DFT results

* Si₂H₆* → SiH₃SiH₂* + H* on Mo(110) precovered with 8.9 Cl/nm², 1.12 nm² surface supercell: harmonic transition-state theory on rev-vdW-DF2 (remark: this method missed its lab check on clean surfaces' barriers; the layer rearranges into a higher form than its reference, and a lower one may exist; the barrier may be far too high, as the top wasn't joined to the reactant; getting through the layer probably has a higher barrier; no saddle, as the path falls straight to the products) log₁₀ of the reaction probability per gas-surface collision at 300 °C, without blocking by the layer -7.4
* reaction HCOOH* → HCO* + OH* on Ru(0001) precovered with 1.9 (Cp) per nm², 1.59 nm² surface supercell: harmonic transition-state theory on rev-vdW-DF2 (remark: this method missed its lab check on clean surfaces' barriers; any barrier to entering the layer is left out; may be too fast, as any rise to the separated fragments isn't counted; a reactant or product has no intact minimum) log₁₀ of the reaction probability per gas-surface collision at 300 °C, without blocking by the layer 0.0